Calculations on Cu2CdSiS2Se2 (C2) with DFT (PBEsol) yield a lowest Γ-point phonon frequency excluding acoustic modes (imaginary reported as negative) of 50.82 cm⁻¹.
With DFT (PBEsol), we obtain for CaO6I2 (C2/c) (remark: doubtful) a hole conductivity effective mass (directional harmonic mean) of 1.958 mₑ.
With PET-MAD-S 1.6 (machine-learned potential), we obtain for WTlCl6 (F-43m) a V/N of 29.1 Å³/atom.
With r2SCAN meta-GGA, we obtain for YbNi2As2 (I4/mmm) (-1% biaxial strain in the (100) plane) a computed Eg of 0.00 eV.
Calculations on AlIn3N4 (Amm2) with GFN1-xTB (tight binding) yield a V/N of 16.8 Å³/atom.
With DFT (PBEsol), we obtain for SrPtBr6 (R-3) an electron effective mass of 1.66 mₑ.
With SCAN0, we obtain for Rh4Sb4SeS3 (R3) (ε_biax = +3% in the (0001) plane) a computed Eg^dir of 2.502 eV.
With DFT (PBEsol), we obtain for lanthanum phosphide (Fm-3m) (at the lattice parameters of AmP) a near-Fermi-level density of states (DOS, window half-width ≈ 0.2 eV) of 0.163 states/eV per atom and a ⟨vF⟩ of 3.827 10⁵ m/s.
With PBEsol+DMFT, we obtain for Y2Ni8SiGe (Immm) a maximum long-time d-shell magnetic moment in the paramagnetic phase of 0.077 μ_B, a max. instantaneous d moment of 1.008 μ_B and a m*/m_band of 1.325.
With SOGGA11, we obtain for Nb5MoSn2 (P-4m2) (ε_biax = -3% in the (001) plane) a near-Fermi-level density of states (DOS, window half-width ≈ 0.2 eV) of 0.835 states/eV per atom, an E_strained − E_unstrained of 34.45 meV atom⁻¹ and a mean in-plane normal stress in the tension-positive convention of -10.32 GPa.
Calculations on YMn2C2 (I4/mmm) with MACE-MPA-0 (machine-learned potential) (remark: without LO-TO splitting) yield a highest Γ-point phonon frequency of 470 cm⁻¹.
With DFT (PBEsol), we obtain for ScInSe2 (P-3m1) a V/N of 24.6 Å³/atom.